Calculated properties

r2SCAN+rVV10 run on Ir (111), bare, HfCl4 adsorbed on a full inhibitor layer of (dimethylamino)trimethylsilane (bound by SiMe3(NMe2) → SiC5H14N* + ½ H2; 1.9 per nm²), less one molecule per cell,, 1.59 nm² supercell finished: d(Cl_ads–Ir_surf), shortest = 2.46 angstrom, d(Hf_ads–Ir_surf), shortest = 2.68 angstrom, h(Hf) of the precursor above the uppermost heavy atom of the unperturbed layer = -2.5 angstrom, net Bader charge on the adsorbed molecule = -0.18 e